Computed values

Crystal, Space group, System, Functional, Remark, ΔEf [eV]
Rh2NiGa3, P4/mmm, "neutral Rh vacancy, 24-atom cell, from the pure elements", TPSS, doubtful: it includes the strain energy of another functional's geometry, 1.5
InAl4As4Sb, R3m, "neutral In interstitial, 40-atom cell, from the pure elements", PET-OMat-S+D3(BJ) (machine-learned potential), -, 2.6
monoclinic Rb2OsF2Cl4, No. 12, "neutral Os-on-Rb antisite, pure-element reservoirs, 36-atom supercell", HSE06, doubtful: it includes the strain energy of another functional's geometry, 7.1
tetragonal Mg14YSc, No. 123, "neutral Y-on-Sc antisite, pure-element reservoirs, 64-atom supercell", PBEsol, -, -0.3
monoclinic Cd5S4Se, No. 8, "neutral vacant Cd site (site 5 of 5), pure-element reservoirs, 30-atom supercell", r²SCAN, -, 3.9
Rh3Cu5, R-3m, "neutral Rh-on-Cu antisite (site 2 of 3), 32-atom cell, Cu-rich", r2SCAN+SOC, doubtful: it includes the strain energy of another functional's geometry, -0.1
monoclinic Rb2CaZn2Se4, No. 12, "neutral Zn self-interstitial, pure-element reservoirs, 36-atom supercell", AM05, doubtful: it includes the strain energy of another functional's geometry, 2.2
monoclinic Y2I3, No. 12, "neutral vacant Y site (9-fold site), 30-atom supercell, I-rich conditions", r2SCAN+D3(BJ), -, -2.0
tetragonal La2Cu3Ga4Al, No. 115, "neutral vacant Cu site (4-fold site), pure-element reservoirs, 30-atom supercell", HSE06, doubtful: it includes the strain energy of another functional's geometry, 1.3
cubic Ba2ScHfO6, No. 225, "neutral Sc self-interstitial, pure-element reservoirs, 30-atom supercell", SevenNet-0 (machine-learned potential), -, -5.9
orthorhombic SrPb3Ti4O12, No. 38, "neutral vacant O site (site 3 of 5), pure-element reservoirs, 40-atom supercell", SevenNet-0+D3(BJ) (machine-learned potential), -, 5.0
tetragonal Nb2FeB2, No. 127, "neutral Fe-on-Nb antisite, pure-element reservoirs, 30-atom supercell", optB86b-vdW, doubtful: it includes the strain energy of another functional's geometry, 1.8
cubic MgTaRu2, No. 225, "neutral Mg-on-Ta antisite, pure-element reservoirs, 32-atom supercell", LAK, doubtful: it includes the strain energy of another functional's geometry, 2.2
PbSnS2, P3m1, "neutral H interstitial, 36-atom cell, from the pure elements", rVV10, -, 1.1
Pd2ZnIn, P4/mmm, "neutral In vacancy, 32-atom cell, from the pure elements", r2SCAN+SOC, -, 1.1
orthorhombic In3Ga2AlAs6, No. 25, "neutral vacant Ga site, pure-element reservoirs, 24-atom supercell", PBEsol, doubtful, 3.2